Computed values

Within r2SCAN, Th$_{3}$La$_{2}$Na (P-3m1) (face: (0 0 1)) is found to have a share of the equilibrium shape on {0001} of 46 %.
AlB2-type MgB$_{2}$ (P6/mmm) (face: (0 0 1)) was studied in r2SCAN+rVV10, where its share of the equilibrium shape on {0001} equals 0.0 %.
Within r2SCAN, Ti$_{2}$Mg$_{2}$C (P-3m1) (face: (0 0 1)) is found to have a share of the equilibrium shape on {0001} of 33 %.
hcp Zn was studied in r2SCAN+rVV10, where its share of the equilibrium shape on {0001} equals 36 %.
Within r2SCAN+rVV10, ThOF$_{2}$ (P-3c1) (face: (0 0 1)) is found to have a share of the equilibrium shape on {0001} of 25 %.